DFT results

## pristine C54 TiSi2(001), In atom (bonded to 3 C, and to 2 Si of the surface) of intact adsorbed InMe3, adsorbed at a surface density of 0.64 × 10¹⁴ per cm²
r2SCAN+rVV10 results
remark: the thin slab distorts; the surface is metastable, as it has a lower form; at best metastable, as a reacted form is lower
length of the shortest indium–carbon bond: 2.19 Å
longest In–C bond length: 2.40 Å
smallest r(In–Si) to a substrate atom: 2.84 Å
longest In–Si bond length to the surface: 2.88 Å
height relative to the topmost heavy atom of the surface before adsorption: 2.5 Å